[ωB97M-V//r²SCAN+rVV10 with a CCSD(T) cluster correction] a-SiO₂, surface OH number density = 4.1 per nm², etch step (*O)3Si(OH) + HF(g) + HF(g) → (*O)2SiF(OH) + *OH + HF(g) (HF breaking the Si-O back bond, with a second HF as the proton's relay), at one SiO₄ unit with initial-state Si–O distances of 1.59, 1.61, 1.64 and 1.65 Å, lateral cell area 1.45 nm² (remark: not checked against measurements; one patch of a glass that a learned potential made; one site of one small amorphous model; the surface is metastable, as it has a lower form): co-adsorption energy of both molecules before reaction (negative if bound) = -1.08 eV, reaction energy (from the separated reactants to the separated products) = -0.11 eV, reaction energy (from the separated reactants to the adsorbed products, before desorption) = -0.40 eV